Simulation summary

wurtzite Al$_{0.67}$Sc$_{0.33}$N(0001) film sandwiched between two Pt(111) electrodes under short-circuit boundary conditions, 8 cation planes thick, ordered alloy with zigzag chains of the rarer cation, fcc Pt strained to fit the film, abrupt single-domain model, with 2/3 N added for each outermost cation at its top interface, polarized toward the top interface, at the interface that the polarization points away from by r2SCAN+rVV10 (remark: not checked against measurements) => areal density of contacts from the film's N to the electrode's Pt 10.9 per nm², shortest length of contacts from the film's N to the electrode's Pt 2.09 Å, mean length of contacts from the film's N to the electrode's Pt 2.12 Å, areal density of contacts from the film's Sc to the electrode's Pt 14.5 per nm², shortest length of contacts from the film's Sc to the electrode's Pt 2.66 Å, mean length of contacts from the film's Sc to the electrode's Pt 3.32 Å
a shorted capacitor of wurtzite GaN (0001) between Pt(111) electrodes, 8 cation planes thick, fcc Pt strained to fit the film, abrupt single-domain model, at the interface that the polarization points away from by r2SCAN+rVV10 (remark: not checked against measurements) => areal density of contacts from the film's N to the electrode's Pt 11.4 per nm², shortest length of contacts from the film's N to the electrode's Pt 2.12 Å, mean length of contacts from the film's N to the electrode's Pt 2.12 Å, areal density of contacts from the film's Ga to the electrode's Pt 3.8 per nm², shortest length of contacts from the film's Ga to the electrode's Pt 2.77 Å, mean length of contacts from the film's Ga to the electrode's Pt 2.77 Å